Simulation summary

Formula; Symmetry; Method; Excess enthalpy over a mechanical mixture of Fm-3m Ba2OsH6 and Fm-3m Sr2OsH6 [meV/atom]
BaSrOsH6; #216; RPA@r²SCAN; 13.04